Simulation summary

Pt₅Cu₂Ga (space group #55)
functional: r2SCAN meta-GGA
electrons per atom (filled shells, Pt 5d): 9.1
band centre from the Fermi level (filled shells, Pt 5d): -3.29 eV
electrons per atom (filled shells, Cu 3d): 9.7
band centre from the Fermi level (filled shells, Cu 3d): -2.44 eV
electrons per atom (filled shells, Ga 4s): 1.2
band centre from the Fermi level (filled shells, Ga 4s): -7.73 eV

CaYZnIn (space group F-43m)
functional: r2SCAN meta-GGA
unscreened plasma energy of free electrons: 4.00 eV
lowest plasmon: 11.95 eV
sunlight absorbed by an opaque piece: 41 %
daylight through a 10 nm film: 20 %
mean interband ε2 from 800 to 2500 nm: 33

MnNi₅ (space group #38)
functional: r2SCAN meta-GGA
formation energy: 0.0 eV/atom

Y₂PdCu₃ (space group #25)
functional: r2SCAN meta-GGA
remark: metallic, and in good metals electrons carry most of the heat
bulk over shear modulus: 4.51
longitudinal sound speed: 4.13 km/s
transverse sound speed: 1.71 km/s
mean sound speed: 1.93 km/s
Debye temperature: 217 K
minimum lattice thermal conductivity: 0.60 W/(m K)

Ba₂PdGa₅ (space group #63)
functional: r2SCAN meta-GGA
width of hyperbolic range: 0.00 eV
mean interband ε2 from 800 to 2500 nm: 43

WMnRh₂ (space group #139)
functional: r2SCAN meta-GGA
electrons per atom (filled shells, W 5d): 4.9
band centre from the Fermi level (filled shells, W 5d): -3.10 eV
electrons per atom (filled shells, Mn 3d): 5.6
band centre from the Fermi level (filled shells, Mn 3d): -2.79 eV
electrons per atom (filled shells, Rh 4d): 8.3
band centre from the Fermi level (filled shells, Rh 4d): -3.25 eV

Tl₃LaNp₂S₆ (space group #12)
functional: r2SCAN+rVV10
mean Bader basin volume (Tl): 30.7 Å³
mean Bader basin volume (La): 21.2 Å³
mean Bader basin volume (Np): 21.1 Å³
mean Bader basin volume (S): 29.4 Å³

Li₂MgTeSe₄ (space group #74)
functional: r2SCAN meta-GGA
hole mass (along c): 0.19 m_e
hole mass (along b): 1.1 m_e
hole mass (along a): 1.2 m_e